{"compound": "Li1 Mg1 P1", "space_group": "R3̄m, #166", "method": "DFT-PBEsol", "C13 [GPa]": 21.36, "C33 [GPa]": 97.10, "C44 [GPa]": 36.72, "VRH Poisson's ratio": 0.198, "polycrystalline longitudinal elastic wave velocity vl [km/s]": 7.330, "vt (polycrystal) [km/s]": 4.497}
{"compound": "S2 Sn1 Zn1", "space_group": "R3m, #160", "method": "rev-vdW-DF2", "C13 [GPa]": 8.76, "C33 [GPa]": 28.60, "C44 [GPa]": 7.96, "VRH Poisson's ratio": 0.263}
{"compound": "ordered ZnS₀.₂₅Se₀.₂₅Te₀.₅", "space_group": "P3m1, #156", "method": "DFT-PBEsol", "C13 [GPa]": 34.82, "C33 [GPa]": 111.0, "C44 [GPa]": 22.18, "VRH Poisson's ratio": 0.304, "polycrystalline longitudinal elastic wave velocity vl [km/s]": 4.161, "vt (polycrystal) [km/s]": 2.209}
{"compound": "SrNiZn2", "space_group": "R3m", "method": "DFT-PBEsol", "C13 [GPa]": 20.33, "C33 [GPa]": 84.33, "C44 [GPa]": 12.06, "VRH Poisson's ratio": 0.315, "polycrystalline longitudinal elastic wave velocity vl [km/s]": 3.995, "vt (polycrystal) [km/s]": 2.075}
{"compound": "ordered Cd₀.₃₇₅Hg₀.₂₅Zn₀.₃₇₅S", "space_group": "P3m1, #156", "method": "DFT-PBEsol", "C13 [GPa]": 47.54, "C33 [GPa]": 119.1, "C44 [GPa]": 17.69, "VRH Poisson's ratio": 0.357, "polycrystalline longitudinal elastic wave velocity vl [km/s]": 4.125, "vt (polycrystal) [km/s]": 1.946}
{"compound": "BaCdAsH", "space_group": "P4/nmm", "method": "DFT-PBEsol", "C13 [GPa]": 29.33, "C33 [GPa]": 37.81, "C44 [GPa]": 32.12, "VRH Poisson's ratio": 0.239, "polycrystalline longitudinal elastic wave velocity vl [km/s]": 3.476, "vt (polycrystal) [km/s]": 2.036}
{"compound": "Ba1 Ga2 Sb1", "space_group": "P4mm, #99", "method": "DFT-PBEsol", "C13 [GPa]": 28.43, "C33 [GPa]": 61.40, "C44 [GPa]": 24.16, "isotropically averaged Drude plasma energy [eV]": 3.020, "ħω_p,ab [eV]": 3.620, "c-axis Drude plasma frequency [eV]": 1.073}
{"compound": "Fe2Co3Sn", "space_group": "P-3m1", "method": "HSEsol", "C13 [GPa]": 106.5, "C33 [GPa]": 337.3, "C44 [GPa]": 96.96, "max. atomic spin moment ms [μ_B]": 3.340, "VRH Poisson's ratio": 0.265, "polycrystalline longitudinal elastic wave velocity vl [km/s]": 6.018}
{"compound": "F1 Sc1 Se1", "space_group": "P6₃/mmc, #194", "method": "DFT-PBEsol", "C13 [GPa]": 57.31, "C33 [GPa]": 170.2, "C44 [GPa]": 64.94, "VRH Poisson's ratio": 0.288, "polycrystalline longitudinal elastic wave velocity vl [km/s]": 5.946, "vt (polycrystal) [km/s]": 3.244}
{"compound": "Lu2 Sb1 Te1", "space_group": "R3m, #160", "method": "DFT-PBEsol", "C13 [GPa]": 51.31, "C33 [GPa]": 118.1, "C44 [GPa]": 53.77, "isotropically averaged Drude plasma energy [eV]": 3.092, "ħω_p,ab [eV]": 3.507, "c-axis Drude plasma frequency [eV]": 2.019}
{"compound": "Br1 O4 Sb2 Tl1", "space_group": "P4/mmm, #123", "method": "DFT-PBEsol", "C13 [GPa]": 36.97, "C33 [GPa]": 83.64, "C44 [GPa]": 22.63, "median optical transition energy [eV]": 5.148, "VRH Poisson's ratio": 0.297, "polycrystalline longitudinal elastic wave velocity vl [km/s]": 4.058}
{"compound": "LiSrAs", "space_group": "P63/mmc", "method": "DFT-PBEsol", "C13 [GPa]": 23.03, "C33 [GPa]": 64.45, "C44 [GPa]": 37.25, "median optical transition energy [eV]": 3.184, "VRH Poisson's ratio": 0.174, "polycrystalline longitudinal elastic wave velocity vl [km/s]": 4.723}